DFT results

[rev-vdW-DF2] O₂ on PF₃-precovered Ru(0001) (2.9 PF₃/nm²), 1.02 nm² surface supercell (remark: an adsorbed state may be short-lived): minimum bond length from adsorbed-species oxygen to surface ruthenium = 1.95 Å, d_O–O of the adsorbed species = 1.50 Å